Computed values

Crystal  System  Method  Remark  Reaction enthalpy at 298 K [eV]
reaction MoCl4(g) + 2 chd(g) → Mo(s) + 2 C6H6(g) + 4 HCl(g)  chd: 1,3-cyclohexadiene  ωB97M(2) with measured sublimation enthalpies  the same calculation in ωB97M-V missed its lab check  -0.86
reaction Ru(cod)(CO)3(g) + 19/2 O2(g) → Ru(s) + 11 CO2(g) + 6 H2(g)  cod: 1,5-cyclooctadiene  ωB97M-V with measured sublimation enthalpies  this method missed its lab check  -40.35
reaction NiCp2(g) + 2 SiH3N(CH3)2(g) → NiSi2(s) + 2 CpH(g) + 2 HN(CH3)2(g) + H2(g)  -  ωB97M-V with measured sublimation enthalpies and rev-vdW-DF2's formation energy of the solid  this method missed its lab check  -1.44
the reaction MoBr4(g) + 4 SiH3CH3(g) → MoSi2(s) + 2 SiBr2(g) + 6 H2(g) + 4 CH3(g)  -  ωB97M-V with measured sublimation enthalpies and rev-vdW-DF2's formation energy of the solid  this method missed its lab check  6.35